Crystal	System	Method	Remark	Result
hydroxylated bixbyite In2O3(111), with 3.4 bridging OH per nm²	reaction O-H* + InMe2(dmp) → O-InMe2* + NMe2Pr (first ligand exchange; dmp = 3-dimethylaminopropyl), 1.78 nm² cell	HSE06-D3(BJ)//r2SCAN+rVV10	not checked against measurements	E_rxn (separated products vs. separated reactants) -0.79 eV; energy of reaction from isolated reactants to isolated products, at the best site identified -1.47 eV; energy of the adsorbed products relative to the separated reactants, before desorption -1.60 eV; energy of desorption of the gaseous product 0.81 eV
La₂O₃ (0001) (hexagonal, hydroxylated, 10.0 OH/nm²)	reaction O-H* + O-Zr(C5H5)(NMe2)2* → (O)2Zr(C5H5)(NMe2)* + HNMe2 (later ligand exchange; following O-H* + ZrCp(NMe2)3 → O-Zr(C5H5)(NMe2)2* + HNMe2; the grafted Zr is bonded to one O and one OH of the surface), periodic surface cell, 1.20 nm²	RPBE//r2SCAN+rVV10	not checked against measurements; may be largely strain; other bonds change too	reaction energy ΔEr to the isolated products -0.53 eV; energy of reaction to the adsorbed products (desorption not included) -0.01 eV; energy of desorption of the gaseous product -0.52 eV
the reaction CH3NCH* → CH2NCH* + H* on Al/Cu-terminated η2-CuAl(001) (axes b < c < a)	-	r2SCAN+rVV10//rev-vdW-DF2	not checked against measurements	reaction energy with each species adsorbed separately 0.52 eV
AlHI₂(ads) → AlHI(ads) + I(ads) on Al-terminated NiAl(100)	-	RPBE//rev-vdW-DF2	this method puts whole depositions too far uphill	reaction energy with each species adsorbed separately -0.59 eV
amorphous Hf2Si2O5N2	reaction Hf-O + HBr → Hf-Br + H-O of one molecule with one Hf-O bond, mean over 3 typical bonds	PBE0-D3(BJ) on r2SCAN+rVV10 geometries	the same calculation in r2SCAN+rVV10 missed its lab check on reaction energies; a learned potential made the glass; the search is unsure in glasses with a metal; many such bonds gave no path; at some sites the attacked bond doesn't fully break	energy change on reaction, starting from the free gas and the gas-free glass (negative when favoured) 1.31 eV
reaction Rh(CH2CHCHCH2)(Cp)* + H* → Rh(CH2CHCHCH2)* + CpH* on Rh(100)	-	r2SCAN+rVV10//rev-vdW-DF2	this method puts whole depositions too far uphill; an adsorbate's ring lies on the surface, and has nearly left its metal	reaction energy with each species adsorbed separately 0.08 eV
N,N'-dimethylacetamidinate detachment from adsorbed Al(Me-amd)(C₂H₅) on aluminum-terminated Ni₂Al₃(101̄1), leaving Al(C₂H₅)* and Me-amd*	Me-amd: N,N'-dimethylacetamidinate	rev-vdW-DF2	this method puts whole depositions too far uphill	reaction energy with each species adsorbed separately 0.00 eV
reaction CH3OH* → CH3* + OH* on Ru(10-15) precovered with 1.2 dmpd per nm²	1.69 nm² cell, dmpd: 2,4-dimethylpentadienyl	optB88-vdW//rev-vdW-DF2	not checked against measurements	reaction energy with each species adsorbed separately -1.25 eV
surface dissociation step CH₂NH* + * → CH₂N* + H* on Si/Ti-terminated Ti₅Si₃(0001)	-	r2SCAN+rVV10//rev-vdW-DF2	not checked against measurements; run without spin, with rev-vdW-DF2's change with spin added; the program warned about an electronic state	reaction energy with each species adsorbed separately -1.67 eV
reaction Ru(chd)(CO)2* → Ru(chd)(CO)* + CO* on Al/Ru-terminated RuAl(110)	chd: 1,3-cyclohexadiene	RPBE//rev-vdW-DF2	this method puts whole depositions too far uphill	reaction energy with each species adsorbed separately -0.42 eV
otherwise hydrogen-terminated Ge(110) surface	reaction GeCl3* + H* → GeCl2* + HCl(g) (elimination from an adsorbed fragment; the group's Cl leaves with the other site's H) at two bonded surface atoms (Ge-GeCl3 and Ge-H), periodic surface cell, 1.36 nm²	HSE06-D3(BJ)//r2SCAN+rVV10	not checked against measurements	reaction energy ΔEr to the isolated products 2.20 eV; energy of reaction to the adsorbed products (desorption not included) 1.90 eV; energy of desorption of the gaseous product 0.30 eV
reaction CHC* → CH* + C* on Al-terminated D023-ZrAl3(110)	-	RPBE//rev-vdW-DF2	not checked against measurements	reaction energy with each species adsorbed separately 0.10 eV